First-principles data

Formula, Case, Method, Remark, Result
Zn_Hf near the a-HfO2/a-InGaZn4O7 interface, "interface 1, depth 2.5 Å into a-HfO2, 7 oxygen neighbors", HSE, one site in one model, "total spin moment in charge state -1 1 μB; shortest interatomic distance from the Zn atom to a bonded neighbour, O, charge state -1 1.957 Å; IAO partial charge on Zn (charge state -1) 1.54 e; largest Hirshfeld atomic magnetic moment, on O, in charge state -1 0.78 μB"
In on P's site near the interface of Al2O3 on In-terminated InP(001), "1.1 Å into the InP from interface 2, the lower cation-terminated (001) face of InP against Al2O3, at a site bonded to 4 In", HSE, one site in one model, "total spin moment in charge state 0 0.00 μB; shortest interatomic distance from the In atom to a bonded neighbour, O, charge state 0 2.253 Å; IAO partial charge on In (charge state 0) 0.08 e"
V_O + 2 H near the a-SiO2/a-InGaZnO4 interface, "a-InGaZnO4 side of interface 2, d = 2.2 Å", HSE, one site in one model; the passivant doesn't stay bonded at the defect, total spin moment in charge state +4 0.00 μB
interstitial H near the interface of SiO2 on Si0.5Ge0.5(001) strained to Si, "host a-SiO2, depth from interface 2: 1.1 Å, bonded neighbors: 1 O at q = +1, 1 Si at q = -1", HSE, one site in one model, "total spin moment in charge state +1 0.00 μB; shortest interatomic distance from the H atom to a bonded neighbour, O, charge state +1 0.998 Å; IAO partial charge on H (charge state +1) 0.41 e"
In on Hf's site near the interface of amorphous HfO2 on amorphous In2O3, "1.3 Å into the amorphous HfO2 from interface 1, at a site bonded to 6 O", HSE, one site in one model, "total spin moment in charge state 0 1 μB; shortest interatomic distance from the In atom to a bonded neighbour, O, charge state 0 2.053 Å; IAO partial charge on In (charge state 0) 1.17 e; largest Hirshfeld atomic magnetic moment, on O, in charge state 0 0.61 μB"
an adatom of Sc on free-standing monolayer 2H-MoSe2, -, HSE, "the same atoms are lower as another defect; the spin is unsure; may be a broken-symmetry spin state; such sites, shapes and spins missed their lab check", total magnetic moment (spin only) in charge state 0 1 μB
O vacancy with 2 N in place of 2 O beside it near the interface of orthorhombic HfO2(100) on amorphous SiO2, "d = 0.7 Å from interface 1, in the o-HfO2 region", HSE, one site in one model; the defect moves or rebonds away from this site, "total spin moment in charge state -1 1 μB; largest Hirshfeld atomic magnetic moment, on Hf, in charge state -1 0.37 μB"
added S atom at a regular Si-Si bond near the Si4O5N2/Si(001) interface, distance from interface 1 into the Si: 1.0 Å, HSE, one site in one model, "total spin moment in charge state 0 0.00 μB; shortest interatomic distance from the S atom to a bonded neighbour, Si, charge state 0 2.110 Å; IAO partial charge on S (charge state 0) -0.40 e"
an O vacancy near the interface of monoclinic ZrO2(001) on amorphous SiO2, "6.2 Å into the amorphous SiO2 from interface 2, at a site bonded to 2 Si", HSE, one site in one model, "total spin moment in charge state +1 1 μB; shortest Si-Si distance across the vacancy in charge state +1 4.83 Å; largest Hirshfeld atomic magnetic moment, on Si, in charge state +1 0.68 μB"
N-vacancy defect near the interface between Al2SiO5 and GaN(0001), "1.5 Å into the GaN from interface 1 (Ga-face (0001) GaN against Al2SiO5), site bonded to 4 Ga", HSE, one site in one model, "total spin moment in charge state 0 1 μB; shortest Ga-Ga distance across the vacancy in charge state 0 2.82 Å; largest Hirshfeld atomic magnetic moment, on Ga, in charge state 0 0.20 μB"
missing O atom near the interface of noncrystalline SiO2 with the β-Ga2O3(-201) surface, "site with 3 Ga nearest neighbours, 1.7 Å into β-Ga2O3 from interface 2", HSE, one site in one model, "total spin moment in charge state +1 1 μB; shortest Ga-Ga distance across the vacancy in charge state +1 3.44 Å; largest Hirshfeld atomic magnetic moment, on Ga, in charge state +1 0.67 μB"
Si_3≡Si• + O near the HfSiO4/Si(001) interface, "d = 0.6 Å into Si, interface 2: lower Si(001)/HfSiO4", HSE, one site in one model; the defect moves or rebonds away from this site, "total spin moment in charge state 0 1 μB; shortest interatomic distance from the O atom to a bonded neighbour, Si, charge state 0 1.554 Å; IAO partial charge on O (charge state 0) -0.79 e; largest Hirshfeld atomic magnetic moment, on O, in charge state 0 0.30 μB"
oxygen vacancy near the interface between a HfO2/SiO2 stack and Si0.75Ge0.25(001) strained to the silicon lattice, "depth 2.5 Å into a-SiO2 above interface 1, the upper Si0.75Ge0.25(001) face, bonded to 2 Si", HSE, one site in one model, total spin moment in charge state 0 0.00 μB; shortest Si-Si distance across the vacancy in charge state 0 2.49 Å
"•N≡Ga3 dangling bond with an added H, near the interface of Si3N4 on GaN(1-100)", "in the GaN, 0.8 Å away from interface 1", HSE, one site in one model, total spin moment in charge state 0 0.00 μB
V_O–H complex near the o-Hf0.5Zr0.5O2(100)/a-SiO2 interface, "a-SiO2 side of interface 1, d = 5.7 Å", HSE, one site in one model, "total spin moment in charge state +1 0.00 μB; shortest interatomic distance from the H atom to a bonded neighbour, Si, charge state +1 1.455 Å; IAO partial charge on H (charge state +1) -0.13 e"
interstitial O near the interface of SiO2 on Si(001) (model 3), "2.4 Å into the amorphous SiO2 from interface 1, bonded to 2 Si at charge 0, bonded to 2 Si at charge -2", HSE, one site in one model; its depth differs with its charge, "total spin moment in charge state -2 0.00 μB; shortest interatomic distance from the O atom to a bonded neighbour, Si, charge state -2 1.661 Å; IAO partial charge on O (charge state -2) -0.97 e"